First-principles data

GGA-PBEsol predicts that MgCdPt2O6 [R3] (in the MgZnPt2O6 lattice) (remark: without LO-TO splitting) has a highest optical phonon frequency at Γ of 681 1/cm.